Calculated properties

With r²SCAN, we obtain for Sr8PdPtAu2 (P2/m) a plasma frequency ωp of 2.43 eV, a square root of the mean-square Fermi velocity of 4.33 ×10⁵ m/s, an electrical resistivity times electron MFP of 37.8 ×10⁻¹⁶ Ω m², a lowest plasma frequency ωp of 2.16 eV, a plasma frequency along the direction where it is highest of 2.63 eV and a product of resistivity and electron mean free path along the most favourable axis of 33.1 ×10⁻¹⁶ Ω m².

Calculations on CaYIn6 (P4/mmm) with r²SCAN yield a plasma frequency ωp of 6.18 eV, a square root of the mean-square Fermi velocity of 9.00 ×10⁵ m/s, an electrical resistivity times electron MFP of 12.3 ×10⁻¹⁶ Ω m², a lowest plasma frequency ωp of 6.05 eV, a plasma frequency along the direction where it is highest of 6.43 eV and a product of resistivity and electron mean free path along the most favourable axis of 11.6 ×10⁻¹⁶ Ω m².

With r2SCAN+rVV10, we obtain for Ac4NiRhBr2 (P2/m) a plasma frequency ωp of 2.70 eV, a square root of the mean-square Fermi velocity of 4.43 ×10⁵ m/s, an electrical resistivity times electron MFP of 31.5 ×10⁻¹⁶ Ω m², a lowest plasma frequency ωp of 0.86 eV, a plasma frequency along the direction where it is highest of 3.28 eV and a product of resistivity and electron mean free path along the most favourable axis of 21.5 ×10⁻¹⁶ Ω m².

Calculations on beta1-PdZn with r²SCAN yield a plasma frequency ωp of 7.45 eV, a square root of the mean-square Fermi velocity of 12.1 ×10⁵ m/s, an electrical resistivity times electron MFP of 10.9 ×10⁻¹⁶ Ω m², a lowest plasma frequency ωp of 6.36 eV, a plasma frequency along the direction where it is highest of 9.26 eV and a product of resistivity and electron mean free path along the most favourable axis of 7.24 ×10⁻¹⁶ Ω m².

With r²SCAN, we obtain for Ca2Cu3Si (R-3m) a plasma frequency ωp of 4.94 eV, a square root of the mean-square Fermi velocity of 6.19 ×10⁵ m/s, an electrical resistivity times electron MFP of 13.4 ×10⁻¹⁶ Ω m², a lowest plasma frequency ωp of 4.39 eV, a plasma frequency along the direction where it is highest of 5.88 eV and a product of resistivity and electron mean free path along the most favourable axis of 9.93 ×10⁻¹⁶ Ω m².

Calculations on Na3Cl (P4/mmm) with r2SCAN+rVV10 yield a plasma frequency ωp of 3.97 eV, a square root of the mean-square Fermi velocity of 8.00 ×10⁵ m/s, an electrical resistivity times electron MFP of 25.5 ×10⁻¹⁶ Ω m², a lowest plasma frequency ωp of 1.45 eV, a plasma frequency along the direction where it is highest of 4.75 eV and a product of resistivity and electron mean free path along the most favourable axis of 18.0 ×10⁻¹⁶ Ω m².

Calculations on Mn2Fe2NiIrGa2 (P-4m2) with r²SCAN yield a plasma frequency ωp of 2.63 eV, a square root of the mean-square Fermi velocity of 2.28 ×10⁵ m/s, an electrical resistivity times electron MFP of 19.0 ×10⁻¹⁶ Ω m², a lowest plasma frequency ωp of 1.09 eV, a plasma frequency along the direction where it is highest of 3.13 eV and a product of resistivity and electron mean free path along the most favourable axis of 13.9 ×10⁻¹⁶ Ω m².

With r²SCAN, we obtain for Hf2Rh2Au (P4/mbm) a plasma frequency ωp of 3.52 eV, a square root of the mean-square Fermi velocity of 3.70 ×10⁵ m/s, an electrical resistivity times electron MFP of 16.3 ×10⁻¹⁶ Ω m², a lowest plasma frequency ωp of 2.70 eV, a plasma frequency along the direction where it is highest of 3.87 eV and a product of resistivity and electron mean free path along the most favourable axis of 14.1 ×10⁻¹⁶ Ω m².

Calculations on LaNiRhAs2 (P4/nmm) with r²SCAN yield a plasma frequency ωp of 2.51 eV, a square root of the mean-square Fermi velocity of 4.10 ×10⁵ m/s, an electrical resistivity times electron MFP of 37.3 ×10⁻¹⁶ Ω m², a lowest plasma frequency ωp of 2.40 eV, a plasma frequency along the direction where it is highest of 2.56 eV and a product of resistivity and electron mean free path along the most favourable axis of 33.7 ×10⁻¹⁶ Ω m².

With r2SCAN+rVV10, we obtain for Ba5SnI4 (I4/m) a plasma frequency ωp of 2.80 eV, a square root of the mean-square Fermi velocity of 5.47 ×10⁵ m/s, an electrical resistivity times electron MFP of 35.2 ×10⁻¹⁶ Ω m², a lowest plasma frequency ωp of 2.62 eV, a plasma frequency along the direction where it is highest of 3.14 eV and a product of resistivity and electron mean free path along the most favourable axis of 28.7 ×10⁻¹⁶ Ω m².

With r2SCAN+rVV10, we obtain for ordered VTe0.5Se1.5 (Pm) a plasma frequency ωp of 2.30 eV, a square root of the mean-square Fermi velocity of 3.31 ×10⁵ m/s, an electrical resistivity times electron MFP of 35.9 ×10⁻¹⁶ Ω m², a lowest plasma frequency ωp of 1.48 eV, a plasma frequency along the direction where it is highest of 3.10 eV and a product of resistivity and electron mean free path along the most favourable axis of 22.9 ×10⁻¹⁶ Ω m².

Calculations on NiRhZnAl (F-43m) with r²SCAN yield a plasma frequency ωp of 5.66 eV, a square root of the mean-square Fermi velocity of 5.90 ×10⁵ m/s and an electrical resistivity times electron MFP of 11.4 ×10⁻¹⁶ Ω m².